First-principles data

[r2SCAN] strontium lanthanum silicide SrLaSi4 (I-4m2), (100) slab, 4.4 Å film: density of states within about 0.2 eV of the Fermi level = 0.604 states/eV per atom
[TM] hafnium manganese phosphide HfMn2P2 (I4/mmm): density of states within about 0.2 eV of the Fermi level = 0.696 states/eV per atom
[LDA] scandium zirconium tin carbide ScZrSnC (P-6m2), (11-20) slab, 8.3 Å film: density of states within about 0.2 eV of the Fermi level = 0.644 states/eV per atom
[PBEsol] Mn2Pt6Ni intermetallic (Fmmm) (remark: not the ground state): density of states within about 0.2 eV of the Fermi level = 0.931 states/eV per atom, spin polarisation near the Fermi level = 41.69 %, shear modulus (Hill average) = 91.37 GPa, Young's modulus (Hill average) = 243.2 GPa, largest spin moment on one atom = 3.364 μB, Poisson's ratio (Hill average) = 0.331